{"formula": "Ti4W3IrSi8", "sg": "Pm", "xc": "LDA", "DOS near E_F (about ±0.4 eV) [states/eV per atom]": 0.630}
{"formula": "Chevrel-phase Mo₆InSe₈", "sg": "#148", "case": "+2% biaxial strain in (0001), no Poisson relaxation", "xc": "PBE", "DOS near E_F (about ±0.4 eV) [states/eV per atom]": 0.554}
{"formula": "monoclinic TaWMo₂N₂", "sg": "#11", "case": "ε_[100] = +3%, uniaxial", "xc": "rev-vdW-DF2", "DOS near E_F (about ±0.4 eV) [states/eV per atom]": 0.330}
{"formula": "tetragonal HfV₂H₄", "sg": "#88", "case": "-1% (001) biaxial strain", "xc": "PBE", "DOS near E_F (about ±0.4 eV) [states/eV per atom]": 0.487, "energy difference ΔE with respect to the unstrained lattice [meV atom⁻¹]": 1.228, "average in-plane stress (tensile positive) [GPa]": -2.257}